Relaxed structures from a DFT study of RuCp2 adsorbed on 4H-SiC(0001), with one H on each top Si atom

They can include metastable forms and reference structures, such as a clean host or a free molecule. Learned potentials proposed many of the starting structures, and made any amorphous part.

A slab (C58H34RuSi48), relaxed in r2SCAN+rVV10 with the first 36 atoms held:
141
Lattice="10.6518 0 0 -5.3259 9.2248 0 0 0 32" pbc="T T F"
H 0 0 5
H 5.326 0 5
H 2.663 1.537 5
H 7.989 1.537 5
H 0 3.075 5
H 5.326 3.075 5
H -2.663 4.612 5
H 2.663 4.612 5
H 0 6.15 5
H 5.326 6.15 5
H -2.663 7.687 5
H 2.663 7.687 5
C 0 0 6.098
C 5.326 0 6.098
C 2.663 1.537 6.098
C 7.989 1.537 6.098
C 0 3.075 6.098
C 5.326 3.075 6.098
C -2.663 4.612 6.098
C 2.663 4.612 6.098
C 0 6.15 6.098
C 5.326 6.15 6.098
C -2.663 7.687 6.098
C 2.663 7.687 6.098
Si 3.551 0 6.729
Si 8.877 0 6.729
Si 0.888 1.537 6.729
Si 6.213 1.537 6.729
Si -1.775 3.075 6.729
Si 3.551 3.075 6.729
Si 0.888 4.612 6.729
Si 6.213 4.612 6.729
Si -1.775 6.15 6.729
Si 3.551 6.15 6.729
Si -4.438 7.687 6.729
Si 0.888 7.687 6.729
C 3.551 0 8.617
C 8.877 0 8.617
C 0.888 1.538 8.617
C 6.214 1.538 8.617
C -1.775 3.075 8.617
C 3.551 3.075 8.617
C 0.888 4.612 8.617
C 6.214 4.612 8.617
C -1.775 6.15 8.617
C 3.551 6.15 8.617
C -4.438 7.688 8.617
C 0.888 7.687 8.617
Si 0 0 9.246
Si 5.326 0 9.246
Si 2.663 1.538 9.246
Si 7.989 1.538 9.246
Si 0 3.075 9.246
Si 5.326 3.075 9.246
Si -2.663 4.613 9.245
Si 2.663 4.612 9.246
Si 0 6.15 9.246
Si 5.326 6.15 9.246
Si -2.663 7.688 9.246
Si 2.663 7.688 9.246
C 0 0 11.129
C 5.326 0 11.129
C 2.663 1.538 11.129
C 7.989 1.537 11.129
C 0 3.075 11.13
C 5.326 3.075 11.129
C -2.663 4.613 11.129
C 2.663 4.612 11.129
C 0 6.15 11.129
C 5.326 6.15 11.129
C -2.663 7.688 11.129
C 2.663 7.688 11.129
Si 1.776 0 11.764
Si 7.101 0 11.764
Si -0.888 1.538 11.764
Si 4.438 1.538 11.764
Si 1.776 3.075 11.764
Si 7.101 3.075 11.763
Si -0.888 4.613 11.764
Si 4.438 4.613 11.764
Si -3.551 6.15 11.764
Si 1.775 6.15 11.763
Si -0.887 7.688 11.764
Si 4.439 7.688 11.763
C 1.775 0 13.656
C 7.101 0 13.657
C -0.888 1.538 13.657
C 4.438 1.537 13.654
C 1.776 3.075 13.657
C 7.102 3.075 13.654
C -0.888 4.613 13.657
C 4.438 4.613 13.655
C -3.55 6.15 13.656
C 1.775 6.151 13.655
C -0.888 7.688 13.657
C 4.438 7.688 13.656
Si 0 0 14.271
Si 5.325 0.002 14.273
Si 2.664 1.538 14.273
Si 7.988 1.539 14.273
Si 0.001 3.076 14.272
Si 5.326 3.075 14.276
Si 2.664 4.614 14.273
Si 7.988 4.611 14.273
Si 5.326 6.149 14.273
Si 0.001 6.15 14.271
Si -2.663 7.687 14.271
Si 2.663 7.687 14.271
H 5.325 0.001 15.764
H 2.663 1.534 15.764
H 7.988 1.54 15.764
H 0.001 3.076 15.764
H 5.329 3.073 15.758
H -2.662 4.61 15.763
H 2.658 4.618 15.762
H 0.001 6.149 15.763
H 5.328 6.154 15.763
H -2.663 7.688 15.763
H 2.664 7.686 15.763
H -5.326 9.224 15.763
H 4.12 5.44 18.147
H 2.745 3.121 18.169
C 3.817 3.223 18.24
C 4.546 4.452 18.228
C 4.758 2.152 18.348
C 5.937 4.142 18.329
H 6.746 4.856 18.339
H 4.521 1.1 18.371
C 6.069 2.721 18.403
H 6.995 2.172 18.474
Ru 4.913 3.424 20.11
H 2.511 3.403 21.775
C 3.587 3.454 21.837
C 4.373 4.648 21.828
H 3.994 5.655 21.757
C 4.476 2.342 21.949
C 5.747 4.272 21.933
H 4.189 1.302 21.986
C 5.811 2.847 22.009
H 6.589 4.947 21.957
H 6.709 2.257 22.1

A slab (C58H34RuSi48), relaxed in r2SCAN+rVV10 with the first 36 atoms held:
141
Lattice="10.6518 0 0 -5.3259 9.2248 0 0 0 32" pbc="T T F"
H 0 0 5
H 5.326 0 5
H 2.663 1.537 5
H 7.989 1.537 5
H 0 3.075 5
H 5.326 3.075 5
H -2.663 4.612 5
H 2.663 4.612 5
H 0 6.15 5
H 5.326 6.15 5
H -2.663 7.687 5
H 2.663 7.687 5
C 0 0 6.098
C 5.326 0 6.098
C 2.663 1.537 6.098
C 7.989 1.537 6.098
C 0 3.075 6.098
C 5.326 3.075 6.098
C -2.663 4.612 6.098
C 2.663 4.612 6.098
C 0 6.15 6.098
C 5.326 6.15 6.098
C -2.663 7.687 6.098
C 2.663 7.687 6.098
Si 3.551 0 6.729
Si 8.877 0 6.729
Si 0.888 1.537 6.729
Si 6.213 1.537 6.729
Si -1.775 3.075 6.729
Si 3.551 3.075 6.729
Si 0.888 4.612 6.729
Si 6.213 4.612 6.729
Si -1.775 6.15 6.729
Si 3.551 6.15 6.729
Si -4.438 7.687 6.729
Si 0.888 7.687 6.729
C 3.551 0 8.617
C 8.877 0 8.617
C 0.888 1.538 8.617
C 6.214 1.538 8.617
C -1.775 3.075 8.617
C 3.551 3.075 8.617
C 0.888 4.612 8.617
C 6.214 4.612 8.617
C -1.775 6.15 8.617
C 3.551 6.15 8.617
C -4.438 7.687 8.617
C 0.888 7.688 8.617
Si 0 0 9.246
Si 5.326 0 9.246
Si 2.663 1.538 9.246
Si 7.989 1.538 9.246
Si 0 3.075 9.246
Si 5.326 3.075 9.246
Si -2.663 4.613 9.246
Si 2.663 4.613 9.246
Si 0 6.15 9.246
Si 5.326 6.15 9.246
Si -2.663 7.688 9.246
Si 2.663 7.688 9.246
C 0 0 11.13
C 5.326 0.001 11.13
C 2.663 1.538 11.129
C 7.989 1.538 11.13
C 0 3.075 11.129
C 5.326 3.075 11.129
C -2.663 4.613 11.129
C 2.663 4.613 11.129
C 0 6.151 11.129
C 5.326 6.15 11.129
C -2.663 7.688 11.129
C 2.664 7.688 11.13
Si 1.775 0 11.764
Si 7.102 0.001 11.764
Si -0.888 1.538 11.764
Si 4.438 1.538 11.764
Si 1.775 3.075 11.764
Si 7.101 3.075 11.764
Si -0.887 4.613 11.764
Si 4.438 4.613 11.764
Si -3.55 6.15 11.763
Si 1.775 6.15 11.763
Si -0.888 7.688 11.764
Si 4.439 7.688 11.764
C 1.775 0.001 13.656
C 7.102 0 13.657
C -0.888 1.538 13.658
C 4.438 1.538 13.656
C 1.775 3.076 13.656
C 7.101 3.075 13.655
C -0.887 4.614 13.655
C 4.438 4.613 13.657
C -3.551 6.151 13.653
C 1.776 6.151 13.656
C -0.888 7.688 13.656
C 4.439 7.688 13.657
Si 0 0.001 14.272
Si 5.326 0.001 14.272
Si 2.663 1.538 14.272
Si 7.988 1.54 14.274
Si -0.001 3.077 14.274
Si 5.327 3.075 14.273
Si -2.663 4.614 14.276
Si 2.663 4.613 14.271
Si 5.328 6.15 14.273
Si 0 6.15 14.273
Si -2.664 7.687 14.273
Si 2.663 7.687 14.272
H 0 0.001 15.764
H 5.325 0.002 15.764
H 2.664 1.537 15.763
H 7.986 1.54 15.765
H 0.002 3.075 15.764
H 5.327 3.074 15.763
H -2.665 4.616 15.759
H 2.661 4.615 15.763
H 5.327 6.149 15.763
H 0.003 6.154 15.763
H -2.667 7.688 15.763
H 2.664 7.684 15.764
H -0.141 4.832 18.233
H 9.013 2.59 18.26
C -2.012 3.602 18.302
C -1.218 4.79 18.284
C -2.102 5.913 18.334
H -1.809 6.951 18.33
H 6.419 3.321 18.378
C 7.266 3.989 18.364
C 7.21 5.418 18.384
H 6.313 6.017 18.424
Ru -2.359 4.72 20.138
H -1.431 2.575 21.896
C -1.834 3.576 21.916
C -1.076 4.786 21.896
H 0 4.86 21.859
C -1.992 5.882 21.943
H -1.73 6.928 21.947
H 6.607 3.23 22.005
C 7.434 3.923 21.974
C 7.336 5.348 21.99
H 6.422 5.92 22.036
